{"formula": "initially clean Al(100) after adsorption of 18.9 F atoms per nm²", "case": "removal of one surface atom as AlF3(g), 1.27 nm² supercell", "xc": "r2SCAN+rVV10", "remark": "not checked against measurements; a rebuilt layer, which a real surface needn't reach; an upper bound", "energy required for removal at the least strongly held site found, any ligands being taken from the surface [eV]": 2.74}
{"formula": "Si(110):H with one H on every top-layer Si atom, after uptake of 3.2 HCl per nm²", "case": "removal of one surface atom as SiHCl2(g), 1.25 nm² supercell", "xc": "rev-vdW-DF2//r2SCAN+rVV10", "remark": "not checked against measurements; a rebuilt layer, which a real surface needn't reach; an upper bound", "energy required for removal at the least strongly held site found, any ligands being taken from the surface [eV]": 2.83}
{"formula": "initially bare Cu(111), after adsorbing 18.2 N per nm²", "case": "removal of one surface atom as Cu(g), 0.66 nm² cell", "xc": "RPBE//r2SCAN+rVV10", "remark": "not checked against measurements; a rebuilt layer, which a real surface needn't reach; an upper bound", "energy required for removal at the least strongly held site found, any ligands being taken from the surface [eV]": 2.60}
{"formula": "initially bare Si0.5Ge0.5(100), with buckled dimers (p(2×2)), after adsorbing 8.2 Br per nm²", "case": "removal of one surface atom as SiBr4(g), 1.23 nm² supercell", "xc": "rev-vdW-DF2//r2SCAN+rVV10", "remark": "not checked against measurements; a rebuilt layer, which a real surface needn't reach; an upper bound; one random arrangement of the alloy", "energy required for removal at the least strongly held site found, any ligands being taken from the surface [eV]": 1.93}